Simulation summary

At the GGA-PBEsol level, a neutral vacancy on the silicon sublattice (VSi) (8-fold site) in Al₈C₃Si₃ [P-1] (pure-element reservoirs, 28-atom supercell) (remark: doubtful) shows a defect formation energy of 0.2 eV.